Computed values

When rutile TiO2 with 2 Al for Ti and 1 O vacancy in 16 formula units (lowest arrangement found, (101) film at +1% biaxial strain, space group P1, the ideal rutile cell's axes, single domain at 0 K and fixed strain) is calculated with r2SCAN+rVV10 with PBEsol's Born charges and ε∞ (remark: this method missed its lab check; the rutile cell can't hold a distortion that may lower it; functionals disagree over twofold along one direction; for one orientation of the dopants; the cell is polar, so this may be a frozen ferroelectric's response; undoped rutile TiO2 comes out much too soft), the Tr(ε_static)/3 is 199, the total (electronic + ionic) out-of-plane dielectric constant is 296, the static relative permittivity along the a axis is 109, the b-axis static dielectric constant is 113 and the c-axis static dielectric constant is 376.